Computed values

Compound; Space group; Method; Remark; Net moment [μB per atom]
AlCu5Te4; I-42m; r2SCAN+rVV10; -; 0.00
B8 BeTe; -; r2SCAN; -; 0.00
Fe2HfSi; Fm-3m; r2SCAN; -; 0.00
GaAl3As4; I-42m; r2SCAN; -; 0.00
Dy3PbB; Pm-3m; PBEsol; 4f moments left out; 0.00
VCrRbO3F3; P21/m; r2SCAN+U; the magnetic order is undecided; 0.33
Cu2AgNaO4; C2/m; r2SCAN+U; -; 0.00
Sr3As2O8; R-3m; r2SCAN; -; 0.00
Zr4Hf3Sc8ZnN16; R-3m; r2SCAN; -; 0.00
Ga2Bi2Te5; P-3m1; rev-vdW-DF2; -; 0.00
TiHfMg2N4; R-3m; r2SCAN; -; 0.00
InPt3Ca2; R-3m; PBEsol; -; 0.00
Li4H2Te3; P-3m1; r2SCAN+D4; -; 0.00
GGG (Ga5Gd3O12); -; r2SCAN; the magnetic order is undecided; 0.00
Ru3Ag2Te6S; Pmn21; r2SCAN+rVV10; -; 0.00
AgBa2Li3Te4; Pmc21; r2SCAN; -; 0.00
r-BS; -; HSE06+D3; -; 0.00
TaMgBaN3; Cmcm; r2SCAN; -; 0.00
Pt2Co; Immm; r2SCAN; -; 0.92
Y4C3; I-43d; r2SCAN+rVV10; -; 0.00
Os3Te2Se4; Pbca; r2SCAN+rVV10; -; 0.00
HgGaAlSiAs4; Pc; r2SCAN+rVV10; -; 0.00
TiO; I4/mmm; r2SCAN+U; the magnetic order is undecided; 0.00
Bi2O2S; Pnnm; HSE06; -; 0.00